Simulation summary

low-density a-InGaZnO4 model with ρ = 4.75 g·cm⁻³, H atom (neighbours In at 1.79 Å (which has 5 O); nearest O at 2.59 and 2.78 Å) at interstitial H (charge -1; as H on metal; nearest metals In at 1.8 Å, Ga at 2.8 Å, In at 3.1 Å, In at 3.1 Å and Zn at 3.2 Å); DFT (r2SCAN) (remark: such values missed their lab check, which had only other elements; a learned potential made the glass; usually not the lowest form at this charge); quadrupole coupling C_Q of ²H: 0.046 MHz; field-gradient asymmetry η: 0.07